DFT results

- Al₃GaSe₆ (R3, no. 146): PBE ΘD (elastic) 309.5 K